- Mn$_{3}$Rb$_{2}$S$_{4}$ [C2/m, No. 12], neutral interstitial Rb, 36-atom cell: DFT-r2SCAN (remark: not the ground state) net spin magnetic moment per cell 59 μ_B, max. atomic spin moment m$_{s}$ 4.326 μ_B
- delafossite copper(I) aluminate [R$\bar{3}$m, No. 166], Ti-for-Al substitution, 1 in 16: DFT-r2SCAN net spin magnetic moment per cell 1 μ_B
- ordered Sn$_{0.25}$Ge$_{0.75}$O$_{2}$ [P2/m, No. 10], neutral missing Ge atom (site 1 of 2), 48-atom cell: r2SCAN+D3(BJ) net spin magnetic moment per cell 4 μ_B, max. atomic spin moment m$_{s}$ 0.747 μ_B
- Te$_{4}$O$_{9}$ [R$\bar{3}$, No. 148], As-for-Te substitution (6-fold site), 1 in 8: rev-vdW-DF2 (remark: doubtful) net spin magnetic moment per cell 0.307 μ_B, max. atomic spin moment m$_{s}$ 0.019 μ_B
- GeS$_{2}$ (germanium(IV) sulfide) [P4$_{2}$/nmc, No. 137], Cr-for-Ge substitution, 1 in 8: mTASK net spin magnetic moment per cell 2 μ_B, max. atomic spin moment m$_{s}$ 2.588 μ_B
- PbNiK$_{2}$N$_{6}$O$_{12}$ [Fm$\bar{3}$, No. 202], P-for-N substitution, 1 in 12: DFT-PBEsol net spin magnetic moment per cell 4 μ_B, max. atomic spin moment m$_{s}$ 1.356 μ_B
- InCu$_{2}$ScO$_{4}$ [C2/m, No. 12], Ti-for-Sc substitution, 1 in 4: DFT-r2SCAN net spin magnetic moment per cell 0.938 μ_B, max. atomic spin moment m$_{s}$ 0.705 μ_B
- 2H-molybdenum(IV) selenide, Rh-for-Mo substitution, 1 in 8: r2SCANh net spin magnetic moment per cell 3 μ_B, max. atomic spin moment m$_{s}$ 1.014 μ_B
- SrCaSiO4 [P21/m], Al substituting for Si, 1 in 4: vdW-DF2 net spin magnetic moment per cell 1 μ_B, max. atomic spin moment m$_{s}$ 0.602 μ_B
- FeGa$_{3}$ (iron trigallide) [P4$_{2}$/mnm, No. 136], Cu-for-Ga substitution (3-fold site), 1 in 24: DFT-r2SCAN (remark: doubtful) net spin magnetic moment per cell 2 μ_B, max. atomic spin moment m$_{s}$ 1.560 μ_B
- double perovskite strontium aluminum tantalate [Fm$\bar{3}$m, No. 225], Cd-for-Ta substitution, 1 in 4: DFT-PBEsol (remark: doubtful: the moment doesn't fit the electron count, so bands are partly filled on this k-mesh) net spin magnetic moment per cell 1.757 μ_B, max. atomic spin moment m$_{s}$ 0.223 μ_B
- ordered Cs$_{0.75}$K$_{0.25}$Cl [Cmmm, No. 65], neutral missing K atom, 32-atom cell: DFT-PBEsol net spin magnetic moment per cell 0.951 μ_B, max. atomic spin moment m$_{s}$ 0.103 μ_B